Calculated properties

[DFT (LDA)] (Al, F) co-doped rutile TiO2 with 1 Al replacing Ti and 1 F replacing O in 8 formula units, lowest-energy configuration found, (001) film under +2% biaxial strain, space group Cm, ideal rutile axes with a ≤ b (remark: not checked against measurements): a-axis length = 4.628 angstrom, cell parameter along the b axis = 4.628 angstrom, lattice constant c = 2.880 angstrom, cell volume per formula unit = 30.84 Å³, largest departure of a unit-cell angle from 90° = 0.8 degrees
[ωB97M-V//ωB97X-D3(BJ)] gas-phase ion-pair formation e⁻ + i-C4H10 → tBu⁺ + H⁻ + e⁻, parent molecule: isobutane (remark: not checked against measurements): thermochemical threshold at 0 K = 9.90 eV
[RPBE//r2SCAN+rVV10] clean InP(001)-2×4 with mixed dimers, reaction As4(g) → As4* (adsorption of a growth species), 2.77 nm² cell (remark: not checked against measurements): adsorption energy (negative values indicate binding) = 0.02 eV
[r2SCAN (VASP)] Al [Fm-3m], Se on Al's site at the coherent twin boundary on (111), relative to its site in the bulk (remark: not checked against measurements; the reference site may not be converged; a lower structure may be missing): site energy ΔE in a hexagonal (ABA) stacking environment, 0.0 Å from the central plane of the planar defect = -0.080 eV, relative energy of the site with local cubic stacking at a distance of 2.3 Å from the middle of the fault = -0.066 eV, relative energy of the site with local cubic stacking at a distance of 4.6 Å from the middle of the fault = -0.028 eV, relative energy of the site with local cubic stacking at a distance of 6.9 Å from the middle of the fault = -0.023 eV
[ωB97M-V without VV10//ωB97X-D3(BJ)] gaseous C2H2, name: acetylene: μ_tot = 0.00 D, static electronic polarizability (α_xx + α_yy + α_zz)/3 = 3.48 Å³
[r2SCAN-D4//ωB97X-D3(BJ)] product complex of the gas-phase ligand exchange TiCpCl3 + Al(CH3)3 → Ti(CH3)CpCl2 + Al(CH3)2Cl, in the singlet electronic state (remark: not checked against measurements): H(298 K) − ΣH(free reactants, 298 K) = -61.3 kJ mol⁻¹
[DFT (r2SCAN)] amorphous In-Ga-Zn-O (In:Ga:Zn = 4:2:3), O atom (bonded to 1 In, 1 Ga and 2 Zn; 3.08 Å from the defect) at interstitial H (charge -1; as a hydroxyl; nearest metals Ga at 2.4 Å, Zn at 2.6 Å, Zn at 2.8 Å, In at 2.9 Å and Ga at 3.0 Å) (remark: not checked against measurements; a learned potential made the glass; metals trap two of the electrons, and in HSE06 such forms are almost never as stable as charge +1; without the cell's charged background, about 0.2 eV higher per unit of positive charge; with the core hole its sign may differ): O 1s BE shift (initial state only) vs. mean O BE of the defect-free film = -0.05 eV, O 1s binding energy shift in the initial-state approximation, relative to the same atom without the defect = 0.08 eV
[RPBE-D3//r2SCAN+rVV10] SiH4 on mono-F-terminated Si(100)-(2×1), both dimer atoms carrying one F each, not dissociated, surface concentration 0.85E14 cm-2 (remark: not checked against measurements): adsorption energy (negative if bound) = -0.16 eV
[r2SCAN+rVV10] HexSH adsorbed on hydroxylated monoclinic ZrO2(-111), with 4.5 bridging OH per nm², not dissociated, surface concentration 0.75E14 cm-2 (remark: at best metastable, as a reacted form is lower in r2SCAN+rVV10): surface deformation energy = 0.11 eV, molecular deformation energy on adsorption = 0.06 eV, adsorbate-surface interaction energy relative to the deformed fragments = -1.40 eV, change in nonlocal dispersion energy on adsorption = -0.56 eV
[HSE06 on r2SCAN geometries] low-density a-InGaZnO4 (ρ = 5.24 g/cm³), O atom (bonded to 3 In; 3.78 Å from the defect) at interstitial H (charge -1; as H on metal; nearest metals Ga at 1.6 Å, In at 2.7 Å, Ga at 2.7 Å, Ga at 2.9 Å and Zn at 2.9 Å) (remark: such values missed their lab check; a learned potential made the glass; usually not the lowest form at this charge): ¹⁷O quadrupole coupling constant (C_Q) = 5.70 MHz
[harmonic transition-state theory on rev-vdW-DF2] AlH–acac bond cleavage in AlH(acac)*, leaving AlH* and acac*, on Mo(110), acac: acetylacetonate (remark: this method missed its lab check on barriers; DFT didn't follow the whole path): base-10 logarithm of the forward reaction rate constant in s⁻¹ at 200 °C = 5.4, base-10 logarithm of the forward reaction rate constant in s⁻¹ at 300 °C = 6.9, base-10 logarithm of the forward reaction rate constant in s⁻¹ at 400 °C = 8.0, base-10 logarithm of the per-site reverse rate constant in s⁻¹ at 300 °C and unit coverages = 8.2
[rev-vdW-DF2 on r2SCAN+rVV10 geometries] amorphous SiO2, reaction Si-O + HCl → Si-Cl + H-O of one molecule with one Si-O bond, at one 1.63 Å bond picked for a low product, with the attacked Si bonded to 4 O, and the leaving O to 2 Si at an angle of 143° to the bond (remark: the same calculation in r2SCAN+rVV10 missed its lab check on reaction energies; a learned potential made the glass): ΔE_rxn (vs. free molecule + empty glass, negative = favourable) = -0.27 eV
[HSE06 on r2SCAN+rVV10 geometries] Al impurity replacing Hf at the 180° DW on (110) in the polar o-phase (Pca2_1) of Hf0.5Zr0.5O2, with the tetragonal pattern reversed and the polar layers in register, cations ordered in planes that alternate along c, charge -1, defect at (0.5, 0.5, 0) of the non-polar parent's cell, one defect per 74 Å² of wall (remark: not checked against measurements; uncorrected for its images' field, which can attract the wall): defect-to-DW binding energy (positive means attraction) = 0.125 eV, energy difference between the two domains (absolute value) = 0.001 eV
[rev-vdW-DF2//r2SCAN+rVV10] TiN (100), bare, reaction [C6H13S]* + MoO2Cl2 → Cl* + [C6H13S]MoO2Cl at a full inhibitor layer of hexanethiol (bound by HexSH → C6H13S* + ½ H2; 5.6 per nm²), surface cell area 1.78 nm² (remark: not checked against measurements; other bonds change too): reaction energy to the fully separated products, referenced to the separated reactants = 1.21 eV
[PW6B95-D3(BJ)//ωB97X-D3(BJ)] reactant-complex minimum on the gas-phase potential energy surface for the silylation TaF5 + SiH2Cl2 → Ta(SiHCl2)F4 + HF, in the singlet electronic state (remark: not checked against measurements): H(298 K) − ΣH(free reactants, 298 K) = -30.4 kJ mol⁻¹
[DLPNO-CCSD(T)/CBS//B3LYP-D4 plus ωB97M-V/SMD solvation] aqueous-phase conversion of H3PO4 and Si(OH)3(N(SiH3)2) to Si(OH)3(OP(O)(OH)2) and SiH3(NHSiH3), pure water as a continuum only, non-dissociated solutes at 1 mol/L (remark: checked against only a few measurements): free-energy change ΔG from reactants to products at 25 °C = -33.6 kJ mol⁻¹
[vdW-DF2] SiH3(NiPr2) on the bare NiAl(110) surface, not dissociated, surface concentration 1.08E14 cm-2 (remark: the same calculation in r2SCAN+rVV10 missed its lab check; partly dissociated, with a bond stretched by over 18%): adsorption energy (negative if bound) = -0.12 eV
[ωB97X-D3(BJ)] gaseous Zr(SH)2, name: bis(sulfanyl)zirconium (remark: a ground state's spin is unsure): Zr(center)–S(ligand) distance = 2.417 angstrom, S–Zr–S valence angle = 133 degrees
[ωB97X-D3(BJ)] gas-phase abstraction Co(tmeda)Cl2 + H → Co(CH3N(CH2)CH2CH2N(CH3)CH3)Cl2 + H2, tmeda: tetramethylethylenediamine: R_C–H (reacting bond in reactant 1) = 1.10 angstrom, C-H Mayer BO (reacting bond, reactant 1) = 0.95, first reactant's Hirshfeld charge on cobalt = 0.26 e, Hirshfeld atomic charge of the carbon at the reaction centre in the first reactant = -0.06 e
[r2SCAN+rVV10] a-GeO2, reaction Ge-O + H2O → Ge-OH + H-O of one molecule with one Ge-O bond, initial adsorbate-free structure, one representative bond, r = 1.75 Å, attacked atom Ge (neighbors O ×4), leaving atom O (neighbors Ge ×2, bond angle 122°) (remark: a learned potential made the glass): atoms-in-molecules (AIM) charge on the Ge undergoing attack = 2.50 e, AIM charge on the departing oxygen atom = -1.25 e
[r2SCAN+rVV10] amorphous Al2O3 with 7.2 OH per nm², reaction [C5HF6O2]* + Mo(CO)6 → [C5HF6O2]Mo(CO)5* + CO at a full inhibitor layer of hexafluoroacetylacetone (enol) (bound by Hhfac + OH* → C5HO2F6* + H2O; 2.7 per nm²), less one molecule per cell,, 1.11 nm² cell (remark: one patch of a glass that a learned potential made; the slab has a lower form): Bader charge on the reacting O atom in the transition state = -1.21 e, Bader charge on the reacting Mo atom in the transition state = 1.43 e, Bader charge on the reacting C atom in the transition state = 1.22 e
[r2SCAN+rVV10//rev-vdW-DF2] reaction Al(C2H5)(MeCp)* → Al(C2H5)* + (MeCp)* on Al/Sc-terminated Al3Sc(111) (remark: the same calculation in rev-vdW-DF2 missed its lab check): intrinsic activation energy of the surface step, from the adsorbed reactant = 0.03 eV
[r2SCAN-D4//ωB97X-D3(BJ)] gas-phase protolysis Sc(N(CH3)2)3 + HCl → Sc(N(CH3)2)2Cl + HN(CH3)2 (remark: the same calculation in ωB97M-V missed its lab check on transition metals' reaction enthalpies): enthalpy of reaction at 298 K = -129.9 kJ mol⁻¹
[HSE06+rVV10 on r2SCAN+rVV10 geometries] one lead atom on free-standing monolayer 1H-WS2 with a vacancy of one tungsten and three of its sulfur neighbours (cut from the upper face) (remark: not checked against measurements; leaving the opening costs more): E_a for penetration of the sheet from above, from the landing site = 1.56 eV, energy barrier for penetration through the sheet from below, measured from the landing site = 1.72 eV
[ωB97X-D3(BJ)] the reactant complex of the gas-phase reaction CH3CH2OH + cyclo[OSiH2OSiH2] → CH3CH2OSiH2OSiH2OH, singlet; second reactant: a molecular model of a siloxane ring of two Si; surface modeled: silica: H–O distance (bond broken in the reaction) = 0.97 angstrom, Mayer bond order of the H–O bond broken in the reaction = 0.94, Si–O distance (bond broken in the reaction) = 1.70 angstrom, Mayer bond order of the Si–O bond broken in the reaction = 0.98, H-O internuclear distance for the bond formed in going from reactants to products = 2.13 angstrom, Mayer bond order for the hydrogen–oxygen bond established in the course of the reaction = 0.02
[optB88-vdW//rev-vdW-DF2] Al(N(CH3)2)3F* → Al(N(CH3)2)2F* + N(CH3)2* on the Al-terminated RuAl(100) surface (remark: this method puts whole depositions too far uphill): reaction energy E_rxn, non-interacting separate adsorbates = -0.30 eV
[DFT (r2SCAN)] amorphous oxide of In and Zn in the atomic ratio 1:2, O atom (bonded to 2 In and 2 Zn at 1.90 to 2.09 Å), defect-free quenched configuration #2 (remark: such values missed their lab check; a learned potential made the glass): ¹⁷O quadrupole coupling constant (C_Q) = 2.27 MHz, EFG asymmetry parameter η = 0.20
[HSE06-D3//r2SCAN+rVV10] NH3 bound to hydroxylated monoclinic HfO2(001), areal density of bridging OH 7.6/nm², not dissociated, surface concentration 0.95E14 cm-2 (remark: not checked against measurements): adsorption energy (negative if bound) = -1.13 eV
[harmonic transition-state theory on r2SCAN+rVV10//rev-vdW-DF2] surface reaction C2H5* + O* ⟶ CH3CH* + OH* on the Rh(111) slab (remark: the same calculation in rev-vdW-DF2 missed its lab check on barriers; the slab's lower magnetic state isn't used): log10 of the forward reaction rate per site in s⁻¹ at unit coverages and 200 °C = 0.2, log10 of the forward reaction rate per site in s⁻¹ at unit coverages and 300 °C = 2.4, log10 of the forward reaction rate per site in s⁻¹ at unit coverages and 400 °C = 4.0, base-10 logarithm of the per-site reverse rate constant in s⁻¹ at 300 °C and unit coverages = 0.5
[rev-vdW-DF2] surface reaction H2(ad) → 2 H(ad) on Ru(0001) with coadsorbed acetylacetonate (acac) at 1.9 nm⁻², 1.59 nm² cell, acac: acetylacetonate (remark: this method missed its lab check on clean surfaces' barriers; the clean surface's cell may differ in width): TS energy shift, covered minus clean surface, gas-referenced = 0.19 eV
[scalar-relativistic r2SCAN] pair of neutral Na and Lu atoms in vacuum, lowest-energy electronic state found: energy of the second-lowest electron configuration found relative to the lowest at r = 1.1 Å = 0.52 eV, energy of the second-lowest electron configuration found relative to the lowest at r = 1.2 Å = 0.35 eV, energy of the second-lowest electron configuration found relative to the lowest at r = 1.3 Å = 0.11 eV, energy of the second-lowest electron configuration found relative to the lowest at r = 1.4 Å = 0.05 eV, energy of the second-lowest electron configuration found relative to the lowest at r = 1.5 Å = 0.08 eV, energy of the second-lowest electron configuration found relative to the lowest at r = 1.6 Å = 0.32 eV
[PBE0-D3(BJ)] gaseous Ir(EtCp)(C2H4)2: molecular dipole = 1.93 D, highest occupied molecular orbital (HOMO) energy = -5.84 eV, calculated E_gap (HOMO-LUMO) = 5.65 eV, vibrational zero-point energy = 657.8 kJ mol⁻¹, standard molar entropy at 298 K = 480 J/(mol K), harmonic wavenumber of the most intense infrared absorption = 3116 cm⁻¹